Calculated properties

The reaction Ru(acac)2(CO)2 → RuC12H14O6* (in which the surface's Si-Si bond parts; Ru(acac)2(CO)2 = bis(acetylacetonato)dicarbonylruthenium) on Si(100)-(2×1), with one H on each dimer atom (2.36 nm² cell) was studied in rev-vdW-DF2//r²SCAN+rVV10 (remark: r2SCAN+rVV10 missed its lab check on barriers), where its activation energy Ea referenced to the adsorbed state equals 2.14 eV and its TS energy relative to separated reactants equals 1.60 eV.
Within HSE06-D3(BJ)//r²SCAN+rVV10, the reaction Ge-H* + SiHCl3 → Ge-Cl* + SiH2Cl2 on H-terminated Ge(100)-(2×1), one H per surface dimer atom (cell footprint 1.28 nm²) (remark: r2SCAN+rVV10 missed its lab check on barriers) is found to have an activation energy Ea referenced to the adsorbed state of 1.37 eV and a TS energy relative to separated reactants of 0.90 eV.
Within r²SCAN+rVV10, the reaction C4H9S* → C4H8 + S* + H* at a full inhibitor layer of butanethiol (bound by BuSH + F* → C4H9S* + HF; 4.2 per nm²) on amorphous HfO2 with 6.7 F per nm² (1.19 nm² cell) (remark: this method missed its lab check on layers' densities and losses; one patch of a glass that a learned potential made; the slab has a lower form) is found to have an Ea of 2.31 eV, a reaction energy to the adsorbed products of 1.21 eV, a ΔE_rxn to the separated products of 1.72 eV and a byproduct desorption energy, E_des of 0.51 eV.
Within optB88-vdW//r²SCAN+rVV10, the reaction HfCl4 → HfCl4* (between the inhibitors) at a full inhibitor layer of ethanol (bound by EtOH → C2H5O* + ½ H2; 5.7 per nm²) on bare Ru(0001) (1.57 nm² cell) (remark: not checked against measurements; the inhibitors move aside, over an unknown barrier; the top may be a constrained point on the way into the layer) is found to have an activation energy Ea referenced to the adsorbed state of 0.25 eV.
Within rev-vdW-DF2//r²SCAN+rVV10, the reaction Mo(NMe2)3* + H2 → MoH(NMe2)2* + HNMe2 on β-Si3N4(0001) with 6.0 OH and 6.0 NH per nm², carrying the product of O-H* + Mo(NMe2)4 → O-Mo(NMe2)3* + HNMe2 (1.50 nm² cell) (remark: not checked against measurements; a bond of the adsorbed molecule is much longer than in the gas; the precursor's own reaction is doubtful; the slab has a lower form) is found to have an activation energy Ea referenced to the adsorbed state of 1.08 eV.
Within optB88-vdW//r²SCAN+rVV10, the reaction C5H4N* + H2O → pyridine + OH* at a full inhibitor layer of pyridine (bound by pyridine → C5H4N* + ½ H2; 4.2 per nm²) on bare Pt(111) (1.67 nm² cell) (remark: r2SCAN+rVV10 missed its lab check on layers' densities and losses) is found to have an activation energy Ea referenced to the adsorbed state of 1.70 eV, a TS energy relative to separated reactants of 1.42 eV, a reaction energy from the separated reactants to the adsorbed products of 0.84 eV, a ΔE, separated reactants → separated products of 1.45 eV and a byproduct desorption energy, E_des of 0.61 eV.
Within optB88-vdW//r²SCAN+rVV10, the reaction Mo(CO)6 → Mo(CO)5* + CO* at a full inhibitor layer of butylamine (bound by BuNH2 → C4H10N* + ½ H2; 5.6 per nm²) on bare TiN(100) slab (cell footprint 1.78 nm²) (remark: not checked against measurements; from a constrained structure, not a true saddle; its electronic state is in doubt) is found to have an activation energy Ea referenced to the adsorbed state of 4.18 eV.
Within ωB97M-V//r²SCAN+rVV10, the reaction Ru(PhEt)(Et-chd) → Ru(PhEt)* + Et-chd (Ru(PhEt)(Et-chd) = (1-ethyl-1,4-cyclohexadiene)(ethylbenzene)ruthenium) on pristine amorphous Al2O3 (cell footprint 1.11 nm²) (remark: r2SCAN+rVV10 missed its lab check on barriers; a higher saddle may lie on the way; a lower path may exist; crowded by its periodic images; includes a rearrangement of the surface; one patch of a glass that a learned potential made; the saddle may be that of another motion) is found to have an activation energy Ea referenced to the adsorbed state of 1.90 eV.